When As solute at the Σ5(210)[001] STGB in bcc Mo (solute on the Mo site 0.3 Å away from the interface plane, boundary area of 0.89 nm² per solute atom) is calculated with r2SCAN (remark: this method missed its lab check), the segregation energy from substitutional solution in bulk molybdenum (negative when the solute is bound) is -1.61 eV.